DFT results

| Crystal | Symmetry | System | Functional | Remark | Result |
|---|---|---|---|---|---|
| m-hafnium oxide | - | copper substitutional on hafnium (CuHf), charge 0, spin 1/2, about C1 symmetry, nucleus: O with 2 Hf at 2.06 to 2.09 Å and 1 O at 2.35 Å, with the most spin | DD-PBE0 on HSE06 geometries | a lower, rearranged state exists | a_iso(¹⁷O) -42.6 MHz; ¹⁷O axial hyperfine parameter b with A∥ = a + 2b -117 MHz; ¹⁷O quadrupolar coupling constant CQ -12.9 MHz; net unpaired spin inside the atomic Voronoi polyhedron 0.761 electrons |
| zircon-type hafnium silicate | - | oxygen-site vacancy neighboring a nitrogen substitutional on oxygen (VO–NO), charge +2, spin 1/2, about Cs symmetry, nucleus: O with 1 Si at 1.63 Å and 2 Hf at 2.14 to 2.19 Å, 2.95 Å from the atom with the most spin, mean of 2 alike | PBEsol on HSE06 geometries | - | a_iso(¹⁷O) -1.24 MHz; ¹⁷O axial hyperfine parameter b with A∥ = a + 2b -1.57 MHz; net unpaired spin inside the atomic Voronoi polyhedron 0.008 electrons |
| bixbyite indium oxide | - | gallium substitutional on indium (GaIn), charge +1, spin 1/2, on the In site with 6 O at a mean 2.18 Å, about C1 symmetry, nucleus: O with 1 Ga at 2.13 Å and 2 In at 2.23 to 2.34 Å, with the most spin | r2SCAN on HSE06 geometries | in a test radical the isotropic part was over 25% off the all-electron value | a_iso(¹⁷O) -74.9 MHz; ¹⁷O axial hyperfine parameter b with A∥ = a + 2b -93.2 MHz |
| monoclinic gallium oxide | - | cobalt substitutional on gallium (CoGa), charge +1, spin 1/2, on the Ga site with 6 O at a mean 2.00 Å, about Cs symmetry, nucleus: O with 1 Co at 1.84 Å and 2 Ga at 1.88 Å, 1.84 Å from the atom with the most spin | HSE06 hybrid DFT | - | a_iso(¹⁷O) -8.59 MHz; ¹⁷O axial hyperfine parameter b with A∥ = a + 2b -16.9 MHz; ¹⁷O quadrupolar coupling constant CQ 6.37 MHz; η 0.83; net unpaired spin inside the atomic Voronoi polyhedron 0.064 electrons; integrated s spin density inside the atomic PAW sphere 0.001 electrons |
| θ-alumina | C2/m, #12 | oxygen-site vacancy (VO), charge +1, spin 1/2, on the O site with 3 Al at a mean 1.83 Å, about Cs symmetry, nucleus: O with 4 Al at 1.77 to 1.99 Å, 1.77 Å from the atom with the most spin | r2SCAN on HSE06 geometries | this charge is never the stable one; in a test radical the isotropic part was over 25% off the all-electron value | a_iso(¹⁷O) -15.0 MHz; ¹⁷O axial hyperfine parameter b with A∥ = a + 2b -3.04 MHz |
| InGaZnO₄ (IGZO) | P2/m, #10 | sulfur substitutional on oxygen (SO), Ga and Zn ordered in rows, charge +1, spin 1/2, on the O site with 2 Ga and 2 Zn at a mean 2.03 Å, about Cs symmetry, nucleus: O with 2 Ga at 1.89 Å and 1 Zn at 2.02 Å, 2.92 Å from the atom with the most spin | r2SCAN on HSE06 geometries | this charge is never the stable one; in a test radical the isotropic part was over 25% off the all-electron value | a_iso(¹⁷O) -15.3 MHz; ¹⁷O axial hyperfine parameter b with A∥ = a + 2b -6.44 MHz |
| HfZrO₄ (HZO) | Pc, #7 | oxygen-site vacancy neighboring a carbon substitutional on oxygen (VO–CO), polar orthorhombic phase, Hf and Zr in alternate (001) planes, charge +1, spin 1/2, on the O site with 2 Hf and 2 Zr at a mean 2.19 Å and the O site with 2 Hf and 2 Zr at a mean 2.19 Å, about C1 symmetry, nucleus: O with 2 Hf at 2.03 to 2.21 Å and 1 Zr at 2.11 Å, 2.53 Å from the atom with the most spin | PBEsol on HSE06 geometries | this charge is never the stable one | a_iso(¹⁷O) -33.0 MHz; ¹⁷O axial hyperfine parameter b with A∥ = a + 2b -13.2 MHz; ¹⁷O quadrupolar coupling constant CQ 1.69 MHz; net unpaired spin inside the atomic Voronoi polyhedron 0.088 electrons |
| tetragonal rutile tin dioxide | - | oxygen self-interstitial (Oᵢ), charge +1, spin 1/2, about C1 symmetry, nucleus: O with 3 Sn at 2.05 to 2.11 Å, 2.63 Å from the atom with the most spin | HSE06 hybrid DFT | - | a_iso(¹⁷O) -4.82 MHz; ¹⁷O axial hyperfine parameter b with A∥ = a + 2b -2.67 MHz; ¹⁷O quadrupolar coupling constant CQ 6.74 MHz; η 0.34; net unpaired spin inside the atomic Voronoi polyhedron 0.014 electrons; integrated s spin density inside the atomic PAW sphere 0.001 electrons |
| quartz (silica) | P3₂21, #154 | interstitial copper atom (Cuᵢ), charge +2, spin 1/2, about C1 symmetry, nucleus: O with 2 Si at 1.63 to 1.66 Å, 2.44 Å from the atom with the most spin | HSE06 hybrid DFT | - | a_iso(¹⁷O) -9.12 MHz; ¹⁷O axial hyperfine parameter b with A∥ = a + 2b -2.58 MHz; ¹⁷O quadrupolar coupling constant CQ -4.80 MHz; η 0.88; net unpaired spin inside the atomic Voronoi polyhedron 0.011 electrons; integrated s spin density inside the atomic PAW sphere 0.001 electrons |
| monoclinic zirconia | P2₁/c, #14 | interstitial hydrogen atom neighboring a carbon substitutional on oxygen (Hᵢ–C_O), charge 0, spin 1/2, on the O site with 3 Zr at a mean 2.09 Å, about C1 symmetry, nucleus: O with 4 Zr at 2.14 to 2.27 Å, 2.63 Å from the atom with the most spin | HSE06 hybrid DFT | this charge is never the stable one | a_iso(¹⁷O) -8.17 MHz; ¹⁷O axial hyperfine parameter b with A∥ = a + 2b -4.17 MHz; ¹⁷O quadrupolar coupling constant CQ -0.71 MHz; η 0.20; net unpaired spin inside the atomic Voronoi polyhedron 0.024 electrons; integrated s spin density inside the atomic PAW sphere 0.001 electrons |
| Si2N2O | Cmc21 | vacancy of N next to interstitial H, charge +1, spin 1/2, about C1 symmetry, nucleus: O with 2 Si at 1.60 to 1.66 Å, 1.6 Å from the atom with the most spin | HSE06 hybrid DFT | this charge is never the stable one | a_iso(¹⁷O) -53.4 MHz; ¹⁷O axial hyperfine parameter b with A∥ = a + 2b -4.68 MHz; ¹⁷O quadrupolar coupling constant CQ -5.53 MHz; η 0.24; net unpaired spin inside the atomic Voronoi polyhedron 0.035 electrons; integrated s spin density inside the atomic PAW sphere 0.006 electrons |
| wurtzite gallium nitride | P6₃mc, #186 | gallium-site vacancy neighboring an oxygen substitutional on nitrogen (VGa–ON), charge -1, spin 1/2, about C1 symmetry, nucleus: O with 3 Ga at 1.89 to 1.90 Å, part of the defect, 3.63 Å from the atom with the most spin | PBEsol on HSE06 geometries | - | a_iso(¹⁷O) 0.80 MHz; ¹⁷O axial hyperfine parameter b with A∥ = a + 2b -0.23 MHz; ¹⁷O quadrupolar coupling constant CQ 5.95 MHz; net unpaired spin inside the atomic Voronoi polyhedron 0.001 electrons |
| C-type yttrium oxide | - | oxygen divacancy (VO–VO), charge +1, spin 1/2, about C2 symmetry, nucleus: O with 4 Y at 2.23 to 2.34 Å, 4.68 Å from the atom with the most spin, mean of 2 alike | DD-PBE0 on HSE06 geometries | - | a_iso(¹⁷O) 4.62 MHz; ¹⁷O axial hyperfine parameter b with A∥ = a + 2b 0.76 MHz; ¹⁷O quadrupolar coupling constant CQ -0.70 MHz; net unpaired spin inside the atomic Voronoi polyhedron -0.018 electrons |
| 4H-silicon carbide | P6₃mc, #186 | interstitial oxygen atom neighboring an interstitial hydrogen atom (Oᵢ–Hᵢ), 4H polytype, charge 0, spin 1/2, about C1 symmetry, nucleus: O with 1 C at 1.41 Å and 2 Si at 1.73 to 1.87 Å, part of the defect, 1.87 Å from the atom with the most spin | r2SCAN on HSE06 geometries | this charge is never the stable one; in a test radical the isotropic part was over 25% off the all-electron value | a_iso(¹⁷O) -57.7 MHz; ¹⁷O axial hyperfine parameter b with A∥ = a + 2b -0.35 MHz |
| rutile germanium dioxide | - | germanium-site vacancy (VGe), charge -3, spin 1/2, about C1 symmetry, nucleus: O with 2 Ge at 1.77 to 1.78 Å, 2.79 Å from the atom with the most spin | PBEsol on HSE06 geometries | - | a_iso(¹⁷O) -6.08 MHz; ¹⁷O axial hyperfine parameter b with A∥ = a + 2b -8.93 MHz; net unpaired spin inside the atomic Voronoi polyhedron 0.058 electrons |
| rutile TiO2 | P42/mnm | vacancy of O, charge 0, spin 1, about C1 symmetry, nucleus: O with 3 Ti at 1.87 to 2.00 Å, 4.04 Å from the atom with the most spin | PBEsol on HSE06 geometries | - | a_iso(¹⁷O) 2.44 MHz; ¹⁷O axial hyperfine parameter b with A∥ = a + 2b -1.13 MHz; net unpaired spin inside the atomic Voronoi polyhedron 0.013 electrons |
| B4 zinc oxide | - | zinc-site vacancy neighboring a nitrogen substitutional on oxygen (VZn–NO), charge +1, spin 1, about C1 symmetry, nucleus: O with 4 Zn at 1.94 to 1.98 Å, 3.34 Å from the atom with the most spin | DD-PBE0 on HSE06 geometries | - | a_iso(¹⁷O) -3.75 MHz; ¹⁷O axial hyperfine parameter b with A∥ = a + 2b -1.34 MHz; ¹⁷O quadrupolar coupling constant CQ -0.53 MHz; net unpaired spin inside the atomic Voronoi polyhedron 0.014 electrons |